Simulation summary

transition-state theory on r2SCAN+rVV10 gives the reaction Si3H8(g) + H* → Si2H5* + SiH4(g) (exchange with a surface group; the molecule's Si atom gives one of its own H atoms to the leaving group, and takes the surface's) at a surface Ge atom next to Si on hydrogen-covered silicon (001) 2×1 surface (A = 2.36 nm² per surface cell) (remark: not checked against measurements) a log10 k (s⁻¹) for barrier crossing from the adsorbed state, 800 °C of 4.6 and a log10 k (s⁻¹) for barrier crossing from the adsorbed state, 1000 °C of 5.9.

transition-state theory on rev-vdW-DF2//r2SCAN+rVV10 gives the reaction NH3(g) → NH2* + H* (dissociative adsorption) at the two atoms of one dimer (bare Si and bare Si) on otherwise chlorine-covered, 2×1-reconstructed (001) surface of silicon (in-plane supercell area of 2.36 nm²) (remark: r2SCAN+rVV10 missed its lab check on barriers) a log10 k for the surface reaction of the adsorbed reactant (k in s⁻¹, 400 °C) of 6.2, a log10 k for the surface reaction of the adsorbed reactant (k in s⁻¹, 600 °C) of 7.8, a log10 k for the surface reaction of the adsorbed reactant (k in s⁻¹, 800 °C) of 8.8 and a log10 k for the surface reaction of the adsorbed reactant (k in s⁻¹, 1000 °C) of 9.5.

transition-state theory on ωB97M-V//r2SCAN+rVV10 gives the ligand transfer F* + TiCl4 → Cl* + TiFCl3, which hands Cl to the added Hf atom (originally bonded to 6 F) on HfF4(100) with one added HfF4 unit (surface area of 1.52 nm² per cell) (remark: r2SCAN+rVV10 missed its lab check on barriers; a higher saddle may lie on the way; the products lie above the transition state) a log10 k (k in s⁻¹) at 150 °C, starting from the adsorbed state of 10.7, a log10 k (k in s⁻¹) at 250 °C, starting from the adsorbed state of 11.0 and a log10 k (k in s⁻¹) at 350 °C, starting from the adsorbed state of 11.3.

transition-state theory on rev-vdW-DF2//r2SCAN+rVV10 predicts that the reaction Hf(NEtMe)4 → Hf(NEtMe)3* + NEtMe* (dissociative adsorption) on adsorbate-free β-Si3N4(0001) (A = 1.50 nm² per surface cell) (remark: r2SCAN+rVV10 missed its lab check on barriers) has a log10 k (s⁻¹) for barrier crossing from the adsorbed state, 100 °C of -1.5, a log10 k (s⁻¹) for barrier crossing from the adsorbed state, 200 °C of 1.6, a log10 k (s⁻¹) for barrier crossing from the adsorbed state, 300 °C of 3.6 and a log10 k (s⁻¹) for barrier crossing from the adsorbed state, 400 °C of 5.0.

transition-state theory on HSE06-D3(BJ)//r2SCAN+rVV10 predicts that the reaction O-H* + O-HfCl3* → (O)2HfCl2* + HCl (later ligand exchange; following O-H* + HfCl4 → O-HfCl3* + HCl; the grafted Hf is bonded to two O and one OH of the surface) on m-ZrO2(001) surface hydroxylated with 7.5 bridge-bonded OH per nm² (A = 1.07 nm² per surface cell) (remark: r2SCAN+rVV10 missed its lab check on barriers; a lower path may exist; the products lie above the transition state; the saddle may be that of another motion) has a log10 of the rate constant in s⁻¹ at 100 °C of -12.3, a log10 of the rate constant in s⁻¹ at 200 °C of -6.8, a log10 of the rate constant in s⁻¹ at 300 °C of -3.3 and a log10 of the rate constant in s⁻¹ at 400 °C of -0.8.

transition-state theory on rev-vdW-DF2//r2SCAN+rVV10 gives the reaction MoO2Cl2 → MoO2Cl* + Cl* (dissociative adsorption) on bare a-InGaZnO4 (in-plane supercell area of 1.16 nm²) (remark: r2SCAN+rVV10 missed its lab check on barriers; one patch of a glass that a learned potential made) a log10 k for the surface reaction of the adsorbed reactant (k in s⁻¹, 100 °C) of 3.6, a log10 k for the surface reaction of the adsorbed reactant (k in s⁻¹, 200 °C) of 5.6, a log10 k for the surface reaction of the adsorbed reactant (k in s⁻¹, 300 °C) of 7.0 and a log10 k for the surface reaction of the adsorbed reactant (k in s⁻¹, 400 °C) of 7.9.

transition-state theory on rev-vdW-DF2//r2SCAN+rVV10 predicts that the etch step (*Ge)2(*GeH)GeH + HF(g) + H2O(g) → (*Ge)2(*GeH)GeF + H2(g) + H2O(g) (HF replacing H, with H2O as the proton's relay) on H-Ge(100) surface (2×1, 1 H on each dimer atom) (simulation cell of 1.28 nm²) (remark: r2SCAN+rVV10 missed its lab check on barriers) has a log₁₀ of the surface reaction rate constant k (s⁻¹) from the adsorbed state at 25 °C of -7.6, a log₁₀ of the surface reaction rate constant k (s⁻¹) from the adsorbed state at 250 °C of 0.9 and a log₁₀ of the surface reaction rate constant k (s⁻¹) from the adsorbed state at 600 °C of 5.3.

transition-state theory on rev-vdW-DF2//r2SCAN+rVV10 predicts that the reaction H* + H* → H2(g) (recombinative desorption) at neighbouring atoms of two dimers in one row (Si-H and Si-H) on hydrogen-covered silicon (001)-2×1 surface with a single subsurface carbon atom immediately under the reacting site (A = 2.36 nm² per surface cell) (remark: r2SCAN+rVV10 missed its lab check on barriers) has a log10 of the rate constant in s⁻¹ at 400 °C of -4.2, a log10 of the rate constant in s⁻¹ at 600 °C of -0.2, a log10 of the rate constant in s⁻¹ at 800 °C of 2.4 and a log10 of the rate constant in s⁻¹ at 1000 °C of 4.2.

transition-state theory on rev-vdW-DF2//r2SCAN+rVV10 predicts that the etch step *TiF + *F → TiF2(g) (the Ti is an adatom, and takes F from the terrace) on Ti(0001) with its terrace covered by 7.6 F per nm² (surface area of 1.19 nm² per cell) (remark: not checked against measurements; its electronic state is in doubt; r2SCAN+rVV10's magnetism here may be an artefact; the initial surface has a lower form; the products lie above the transition state) has a log10 of the rate constant for crossing the barrier (in s⁻¹) at 25 °C of 5.9, a log10 of the rate constant for crossing the barrier (in s⁻¹) at 250 °C of 9.0 and a log10 of the rate constant for crossing the barrier (in s⁻¹) at 600 °C of 10.7.

transition-state theory on HSE06-D3(BJ)//r2SCAN+rVV10 gives the reaction O-SiH(NMe2)2* + NH2 → O-Si(NMe2)2* + NH3 (hydrogen abstraction by a radical; following O-H* + SiH(NMe2)3 → O-SiH(NMe2)2* + HNMe2; the grafted Si is bonded to one O of the surface) on hydroxylated α-cristobalite SiO2(101) (single silanols, 4.9 OH/nm²) (in-plane supercell area of 1.63 nm²) (remark: not checked against measurements; depends by tenths of an eV on whether the radical is hydrogen-bonded; depends on whether the radical takes a hydrogen bond) a log10 k for the surface reaction of the adsorbed reactant (k in s⁻¹, 400 °C) of 12.0.

transition-state theory on rev-vdW-DF2//r2SCAN+rVV10 predicts that the etch step Cl2(g) → Cl (on 1 O) + Cl (on 1 Sn) (Cl2 breaking its Cl-Cl bond) on clean rutile-type SnO2(110) (simulation cell of 1.29 nm²) (remark: not checked against measurements; sensitive to the slab's thickness) has a log₁₀ of the surface reaction rate constant k (s⁻¹) from the adsorbed state at 25 °C of 10.2, a log₁₀ of the surface reaction rate constant k (s⁻¹) from the adsorbed state at 250 °C of 11.1 and a log₁₀ of the surface reaction rate constant k (s⁻¹) from the adsorbed state at 600 °C of 11.5.

transition-state theory on r2SCAN+rVV10 predicts that the reaction SiH2(g) + H* → SiH3* (insertion in a surface bond) at a surface Ga atom on H-covered GaN(0001) surface (three out of four top-layer atoms carry H, 1.05 nm² simulation cell) (remark: not checked against measurements) has a log10 k (s⁻¹) for barrier crossing from the adsorbed state, 700 °C of 10.6, a log10 k (s⁻¹) for barrier crossing from the adsorbed state, 900 °C of 11.0 and a log10 k (s⁻¹) for barrier crossing from the adsorbed state, 1100 °C of 11.3.

transition-state theory on r2SCAN+rVV10 gives the ligand transfer F* + Si(CH3)4 → CH3* + SiF(CH3)3, which hands CH3 to a top Al atom (originally bonded to 5 F) on α-AlF3(11-20) (1.39 nm² cell) (remark: this method missed its lab check on barriers) a log10 k (k in s⁻¹) at 150 °C, starting from the adsorbed state of -0.2, a log10 k (k in s⁻¹) at 250 °C, starting from the adsorbed state of 2.2 and a log10 k (k in s⁻¹) at 350 °C, starting from the adsorbed state of 3.9.

transition-state theory on RPBE//r2SCAN+rVV10 predicts that the reaction NH2* + H* → NH* + H2(g) (elimination from an adsorbed fragment; the group's H leaves with the other site's H) at two neighbouring top atoms (In-NH2 and In-H) on otherwise H-terminated InN(0001) (three out of four top-layer atoms carry H, 1.30 nm² simulation cell) (remark: not checked against measurements; the surface rearranged as it relaxed) has a log10 of the rate constant in s⁻¹ at 400 °C of 1.3, a log10 of the rate constant in s⁻¹ at 550 °C of 3.5 and a log10 of the rate constant in s⁻¹ at 700 °C of 5.0.

transition-state theory on ωB97M-V//r2SCAN+rVV10 gives the reaction Si2H6(g) → SiH3* + SiH3* (dissociative adsorption; SiH3 goes to the Si atom and SiH3 to the Ge atom) at the two atoms of one dimer (bare Si and bare Ge) on (001)-(2×1) surface of Si0.75Ge0.25 strained to silicon (−1.0%), hydrogen-terminated away from the reaction site (A = 2.36 nm² per surface cell) (remark: r2SCAN+rVV10 missed its lab check on barriers; one random arrangement of the alloy) a log10 k (s⁻¹) for barrier crossing from the adsorbed state, 800 °C of 8.8 and a log10 k (s⁻¹) for barrier crossing from the adsorbed state, 1000 °C of 9.4.

transition-state theory on r2SCAN+rVV10 gives the reaction Sn (second layer) + Si (top layer) → Sn (top layer) + Si (second layer) (direct exchange between the top two layers; the two bonded atoms swap places directly, with no adatom or vacancy to help) on clean Si(001)-(2×1) under +1.5% biaxial strain (A = 2.44 nm² per surface cell) (remark: not checked against measurements; a bare dimer is flat rather than buckled in some state; on this stretched face a flat dimer may be lower) a log10 of the rate constant in s⁻¹ at 400 °C of 3.7, a log10 of the rate constant in s⁻¹ at 600 °C of 5.9, a log10 of the rate constant in s⁻¹ at 800 °C of 7.2 and a log10 of the rate constant in s⁻¹ at 1000 °C of 8.2.